Calculated properties

Within WC, the (001) surface of CrAl12 (space group Im-3) (11.2 Å film) is found to have a DOS near E_F (about ±0.2 eV) of 0.473 states/eV per atom.
VMnFeGa (110) (space group F-43m, cubic) (4.0 Å film) was studied in r²SCAN (remark: doubtful), where its DOS near E_F (about ±0.2 eV) equals 0.655 states/eV per atom, its DOS spin polarization near E_F equals -6.94 % and its largest atomic spin magnetic moment equals 3.720 Bohr magnetons.
Within r2SCAN+rVV10, ZrNiGe (001) (space group P4/nmm, tetragonal) (12.8 Å film) is found to have a DOS near E_F (about ±0.2 eV) of 0.406 states/eV per atom.
Y3Pd2Al (space group P4/mmm, tetragonal) was studied in v2-sregTM, where its DOS near E_F (about ±0.2 eV) equals 0.627 states/eV per atom.
La3Pd6Zn2Al (10-10) (space group P-3m1, trigonal) (14.7 Å film) was studied in r²SCAN, where its DOS near E_F (about ±0.2 eV) equals 0.531 states/eV per atom.
A sheet of Nb3Se2 (space group I4/mmm) (3 layers) was studied in HSE06+D3(BJ), where its DOS near E_F (about ±0.2 eV) equals 0.300 states/eV per atom.
Within r2SCAN+SOC, the (001) surface of Ti4Pd4Zn (space group I4/mmm) (3.8 Å film) is found to have a DOS near E_F (about ±0.2 eV) of 1.201 states/eV per atom.
TaPt2 (001) (space group Pnma, orthorhombic) (12.8 Å film) was studied in PBEsol, where its DOS near E_F (about ±0.2 eV) equals 0.496 states/eV per atom.
Within MS-B86bl, Ti2Co2Pd (101) (space group P4/mbm, tetragonal) (9.3 Å film) is found to have a DOS near E_F (about ±0.2 eV) of 0.909 states/eV per atom.
Within PBEsol, the (100) surface of YRuSi (space group P4/nmm) (10.4 Å film) is found to have a DOS near E_F (about ±0.2 eV) of 0.851 states/eV per atom.
Within HSE06, the (10-10) surface of TiNiSi (space group P-62m) (5.2 Å film) is found to have a DOS near E_F (about ±0.2 eV) of 0.495 states/eV per atom.
ScPtGe (001) (space group Pnma, orthorhombic) (14.8 Å film) was studied in PBEsol (remark: doubtful), where its DOS near E_F (about ±0.2 eV) equals 0.492 states/eV per atom.
Within PBEsol, Sc4FeBi (001) (space group C2/c, monoclinic) (7.7 Å film) is found to have a DOS near E_F (about ±0.2 eV) of 1.033 states/eV per atom.
Within r2SCAN+SOC, GaB2As2Sb (100) (space group Imm2, orthorhombic) (5.3 Å film) is found to have a DOS near E_F (about ±0.2 eV) of 0.088 states/eV per atom.
Within PBEsol, the (100) surface of TaNb2Mo5 (space group I4/mmm) (4.5 Å film) (remark: doubtful) is found to have a DOS near E_F (about ±0.2 eV) of 1.325 states/eV per atom.
Within PBEsol, a (10-11) film of SrZn2 (about 14 Å thick) is found to have a DOS near E_F (about ±0.2 eV) of 0.860 states/eV per atom.